Calculated properties

Q: What does DFT (r2SCAN) give for interstitial N in Ti3Mn2Si3 [P63/mcm]?
A: The single-atom nitrogen binding energy in the host is 4.37 eV, the volume change on inserting one N atom is 0.9 Å^3 and the difference in total cell magnetic moment (with minus without one interstitial N atom) is 1.16 μ_B.

Q: What does r²SCAN+U give for NaNd3CuHf(SO4)4(TeO3)4 [P1]?
A: The volume is 14.0 Å3/atom.

Q: What does DFT (r2SCAN) give for NiRhAl2 [Fm-3m]?
A: The volume is 12.6 Å3/atom.

Task: estimate the DFT (r2SCAN) result for Pt3AsSe5 [P31m].
Answer: magnetic moment 0.00 μB per atom

Task: estimate the DFT (r2SCAN) result for Ni3ReTe8 [P-3m1].
Answer: volume 24.5 Å3/atom

Task: estimate the r²SCAN+rVV10 result for triclinic Cl5 In7 Te8 [P1].
Answer: heat of formation -0.68 eV per atom

Q: What does DFT (r2SCAN) give for the (321) surface of Li4Ir7As6 [Im-3m]?
A: The surface energy γ is 1.49 J/m².

Task: estimate the r²SCAN+rVV10 result for orthorhombic Al1 Fe6 Si2 Ti2 V1 [Immm].
Answer: D_calc 6.97 g/cm³, decomposition energy (negative if stable) 2 meV atom⁻¹ and cohesive energy Ec 5.26 eV per atom

Q: What does r²SCAN+rVV10 give for tetragonal Ba9 Hg2 Se9 [I4/mmm]?
A: The magnetic moment is 0.00 μB per atom.

Task: estimate the DFT (r2SCAN) result for monoclinic Ge2 Ru1 Sc2 [C2/m].
Answer: shear modulus 60 GPa and E-modulus 155 GPa

Task: estimate the DFT (r2SCAN) result for alpha-PbO2-type GeO₂.
Answer: shear modulus 148 GPa and E-modulus 375 GPa
In experiments on GeO2 (amorphous), the Young's modulus is 43 GPa. In experiments on GeO2 (rutile structure, P42/mnm), the shear modulus is 150.8 GPa (298 K, isotropic average).

Q: What does r²SCAN+rVV10 give for the (100) surface of orthorhombic Mo2 O11 V2 [Pmmn]?
A: The electron affinity (semilocal DFT) is 7.15 eV and the depth of the valence band maximum below the vacuum level in semilocal DFT is 8.81 eV.

Task: estimate the DFT (r2SCAN) result for triclinic B8 Ba1 Ir1 La3 Ru7 [P-1].
Answer: bulk elastic modulus 168 GPa

Q: What does r²SCAN+rVV10 give for the (001) surface of triclinic Cr1 O15 Re2 Ta2 [P-1] (remark: the crystal distorts in a learned potential)?
A: The depth of the valence band maximum below the vacuum level in semilocal DFT is 8.97 eV and the electron affinity (semilocal DFT) is 7.50 eV.

Q: What does hybrid DFT (HSE06) give for monoclinic Ag1 In1 O8 W2 [P2/c]?
A: The heat of formation is -1.79 eV per atom.

Task: estimate the DFT (r2SCAN) result for the (110) surface of Rh2FeIn [Fm-3m].
Answer: surface energy γ 1.61 J/m²

Q: What does a fit to the RPA's screening (on r²SCAN's bands) give for trigonal Ag2 In2 Li3 O10 Sc3 [P-3m1]?
A: The inverse screening length μ is 1.39 Å⁻¹.

Q: What does DFT (r2SCAN) give for trigonal Al1 Cu1 Li1 [P3m1]?
A: The shear modulus is 62.3 GPa and the E-modulus is 150 GPa.

Task: estimate the DFT (r2SCAN) result for tetragonal Ba1 N2 Nb4 O3 [I4/mmm].
Answer: volume 13.9 Å3/atom

Q: What does DFT (r2SCAN) give for the (10-12) surface of trigonal S3 Tl2 [P3m1] (remark: may be polar)?
A: The surface energy γ is 0.18 J/m².

Task: estimate the r²SCAN+rVV10 result for monoclinic Cd1 Cl8 H32 Mn1 N16 Zn2 [P2/m] (remark: the magnetic order is undecided).
Answer: magnetic moment 0.08 μB per atom

Q: What does DFT (r2SCAN) give for the (001) surface of tetragonal ordered Hf₀.₂Ti₀.₈N [I4/m]?
A: The WF is 2.58 eV.

Task: estimate the DFT (r2SCAN) result for the (11-2) surface of Gd2Th2UO10 [C2/m].
Answer: IP 6.38 eV

Q: What does DFT (r2SCAN) give for cubic Al31 N32 Sc1 [P-43m]?
A: The volume is 10.6 Å3/atom.